We ran HISS on Fe$_2$Si (diiron silicide) (P$\bar{3}$m1, No. 164) (+1% biaxial strain in the (0001) plane) and found that its net magnetic moment μ is 1.7 μB/atom. When Sr$_2$FeWO$_6$ (strontium iron tungstate) (Fm$\bar{3}$m, No. 225) is calculated with AM05, the net magnetic moment μ is 0.4 μB/atom. When Sr2ScRuO6 (Fm-3m, cubic) (in the Ba2ScRuO6 lattice) is calculated with HSE06, the net magnetic moment μ is 0.3 μB/atom. We ran PBEsol on Na$_4$Ni$_3$Pd$_3$ (Cm, No. 8) and found that its net magnetic moment μ is 0.2 μB/atom. We ran HISS on BaMn$_2$Sn$_2$ (I4/mmm, No. 139) (+0.75% shear strain between [100] and [001]) and found that its net magnetic moment μ is 0.0 μB/atom. We ran PBEsol+SOC on MgFeGa (I4mm) (remark: not the ground state) and found that its net magnetic moment μ is 0.2 μB/atom. We ran PBEsol on Fe5NiGa2 (I4/mmm) (-3% biaxial strain in the (100) plane, other dimensions held) and found that its net magnetic moment μ is 1.4 μB/atom. When ZrV$_2$O (Cmmm, No. 65) is calculated with PBEsol, the net magnetic moment μ is 0.1 μB/atom. When CrRh$_2$Sn (I4/mmm, No. 139) (+2% uniaxial strain along [110]) is calculated with r2SCAN, the net magnetic moment μ is 0.0 μB/atom. We ran r2SCAN on ScIrCo$_4$ (F$\bar{4}$3m, No. 216) and found that its net magnetic moment μ is 1.2 μB/atom. We ran PBEsol+U on anhydrous copper nitroprusside (FeCuC$_5$N$_6$O) (+2.4% biaxial strain in the (001) plane, other dimensions held) and found that its net magnetic moment μ is 0.1 μB/atom. We ran r2SCAN on YCr2GeSi (I4mm) (remark: not the ground state) and found that its net magnetic moment μ is 1.2 μB/atom.